Task: estimate the r2SCAN+D3(BJ) result for Ta2MoS4Te2 (P3m1).
Answer: E_form -0.91 eV per atom